Simulation summary

Mg-Ru-Cu-Ga compound MgRuCuGa in Pmmm, #47 / DFT (r2SCAN) / field gradient Vzz (Mg) 1.63 ×10²¹ V/m² / field gradient's asymmetry (Mg) 0.16 / quadrupole coupling size (Mg) 7.83 MHz / highest NQR line (Mg) 2.34 MHz / field gradient Vzz (Ru) -1.45 ×10²¹ V/m² / field gradient's asymmetry (Ru) 0.80
cesium rubidium copper bromide Cs2RbCu2Br6 in P-1, #2 / r²SCAN+U+rVV10 / volume 36.0 Å³ per atom
lanthanum rhodium carbide La3RhC4 in C2/m, #12 / DFT (r2SCAN) / permittivity at 633 nm (ε1) -2.7 / permittivity at 633 nm (ε2) 9.1
strontium manganese oxide Sr2MnO4 in P21/c, #14 / r²SCAN+U / elastic constant (C11) 118 GPa / elastic constant (C12) 47.7 GPa / elastic constant (C13) 59.6 GPa / elastic constant (C22) 182 GPa / elastic constant (C23) 60.3 GPa / elastic constant (C33) 111 GPa
RbHgIF2 in P21/m, #11 / r²SCAN shifted to the HSE06 gap+SOC / refractive index at 589 nm (along b) 1.73 / refractive index at 589 nm (at 31° from c) 1.75 / refractive index at 589 nm (at 24° from a) 2.04
Sc-Cu-In compound Sc4Cu3In in R-3m, #166 / DFT (r2SCAN) / interband ε2 (0.5 eV) 32 / interband ε2 (0.75 eV) 12 / interband ε2 (1 eV) 8.3 / interband ε2 (1.25 eV) 11 / interband ε2 (1.5 eV) 11 / interband ε2 (2 eV) 11
HfTi2NiPd3As4 in Pm, #6 / DFT (r2SCAN) / states at the Fermi level 0.14 per eV per atom
praseodymium platinum boride PrPt3B in P4mm, #99 / DFT (r2SCAN) / electrons per atom (filled shells, Pr 5d) 2.1 / band centre from the Fermi level (filled shells, Pr 5d) -3.81 eV / electrons per atom (filled shells, Pt 5d) 8.9 / band centre from the Fermi level (filled shells, Pt 5d) -3.81 eV / electrons per atom (filled shells, B 2p) 2.5 / band centre from the Fermi level (filled shells, B 2p) -4.65 eV
Y-Sc-Ni-Al compound YScNi2Al in Imm2, #44 / DFT (r2SCAN) / colour CIELAB (L*) 77 / colour CIELAB (a*) -1 / colour CIELAB (b*) 1 / colour CIELAB (C*) 2
Sb2TeSe2 in R-3m, #166 / r²SCAN+rVV10 / electrons per atom (filled shells, Sb 5s) 1.9 / band centre from the valence band top (filled shells, Sb 5s) -8.80 eV / electrons per atom (filled shells, Sb 5p) 2.6 / electrons per atom (filled shells, Te 5s) 1.8 / band centre from the valence band top (filled shells, Te 5s) -11.22 eV / electrons per atom (filled shells, Te 5p) 4.4
Cs2WOF5 in I4mm, #107 / r²SCAN+U / electrons per atom (filled shells, Cs 5p) 6.0 / band centre from the valence band top (filled shells, Cs 5p) -7.50 eV / electrons per atom (filled shells, W 5d) 3.1 / band centre from the valence band top (filled shells, W 5d) -4.85 eV / electrons per atom (filled shells, O 2p) 4.7 / band centre from the valence band top (filled shells, O 2p) -3.49 eV
CaC2O2N2 in R3c, #161 / DFT (r2SCAN) / r2SCAN gap without the coupling 4.31 eV
RbKUO4 in I4mm / DFT (r2SCAN) / quadrupole coupling size (K) 1.11 MHz / highest NQR line (K) 0.555 MHz / field gradient Vzz (U) 38.5 ×10²¹ V/m² / field gradient's asymmetry (U) 0.00
In2GaNpCl6 in R3 / hybrid DFT (HSE06) / calculated least direct gap 3.28 eV
ordered Rb1.5K0.5S in P-4m2, #115 / r²SCAN+rVV10 / energy above hull 17 meV/atom / cohesive energy 2.83 eV/atom / density 2.69 g/cm³
α-NaAlO2 in R-3m, #166 / DFT (r2SCAN) / shear modulus 107 GPa / Young's modulus 260 GPa / Poisson ratio 0.21 / density 3.62 g/cm³ / hydrostatic bulk modulus 148 GPa / universal anisotropy index 0.37 [experiment: density = 3.61 g/cm³ (α-NaFeO2 type, high-pressure form, synthesised at 110 kbar and 900 C)]
ordered Hf0.5Zr0.5B2 in Pmmm, #47 / DFT (r2SCAN) / calculated band gap 0.00 eV
Ba-Ca-Cu compound Ba2CaCu2 in P4/mbm, #127 / DFT (r2SCAN) / unscreened plasma energy of free electrons 2.39 eV / lowest plasmon 6.84 eV / plasmonic quality −ε1/ε2 at 633 nm 0.73 / sunlight absorbed by an opaque piece 39 % / daylight through a 10 nm film 46 % / width of hyperbolic range 0.00 eV
Dy-Co-Ga compound DyCoGa in Pnma, #62 / DFT (r2SCAN) / energy of formation -0.48 eV per atom
calcium zinc hafnium nitride CaZnHf2N4 in Cmcm, #63 / DFT (r2SCAN) / bulk over shear modulus 1.55 / longitudinal sound speed 6.08 km/s / transverse sound speed 3.58 km/s / mean sound speed 3.97 km/s / Debye temperature 509 K / minimum lattice thermal conductivity 1.4 W/(m K)
Ca3Cu2Ge2 in Pbcm / DFT (r2SCAN) / energy of formation -0.51 eV per atom
magnesium platinum germanide Mg2Pt3Ge in R-3m, #166 / DFT (r2SCAN) / energy of formation -0.74 eV per atom
LaTaO4 in I41/a / DFT (r2SCAN) (remark: elastically unstable) / density 7.51 g/cm³
YTi4Rh5 in P4/mmm / DFT (r2SCAN) / unscreened plasma energy of free electrons 3.82 eV / least unscreened plasma energy over polarisations 1.52 eV / lowest plasmon 11.17 eV / sunlight absorbed by an opaque piece 44 % / daylight through a 10 nm film 28 % / width of hyperbolic range 0.00 eV